Calculated properties

compound, space group, case, theory, result
gamma TiAl, -, "substitutional cobalt impurity at the aluminum site, 1 in 16", DFT-r2SCAN, a-axis length 2.803 angstrom; ⟨d⟩ from the doped site to its 12 NNs 2.761 angstrom
Ag2CdSnSe4, Pm, "substitutional chlorine impurity at the selenium site (site 1 of 4), 12.5% Cl", DFT-r2SCAN, a-axis length 6.941 angstrom; b lattice parameter 4.485 angstrom; unit cell dimension c 7.302 angstrom; ⟨d⟩ from the doped site to its 4 NNs 2.807 angstrom; relative change in volume per atom 0.474 %